crystal	symmetry	case	theory	remark	quadrupolar coupling constant χ of oxygen-17 [MHz]	net spin within the atom's Voronoi cell [electrons]
o-HfO₂	Pca2₁, #29	defect pair of a Si-on-Hf substitution and a Si-on-Hf substitution, charge -1, spin 1/2, about C1 symmetry, nucleus: O with 3 Hf at 2.05 to 2.19 Å, 2.74 Å from the atom with the most spin	r2SCAN on HSE06 geometries	this charge is never the stable one; the electron may be partly the host's own	1.78	0.031
monoclinic ZrO₂	-	defect pair of a N-on-O substitution and an Y-on-Zr substitution, charge +1, spin 1/2, on the O site with 3 Zr at a mean 2.09 Å, about C1 symmetry, nucleus: O with 1 N at 1.38 Å and 3 Zr at 2.29 to 2.32 Å, 1.38 Å from the atom with the most spin	r2SCAN on HSE06 geometries	-	-11.6	0.128
θ-Al₂O₃	-	defect pair of interstitial H and interstitial H, charge +1, spin 1/2, about C1 symmetry, nucleus: O with 1 H at 1.55 Å and 3 Al at 1.78 to 1.93 Å, 1.55 Å from the atom with the most spin	r2SCAN on HSE06 geometries	this charge is never the stable one	-0.67	0.183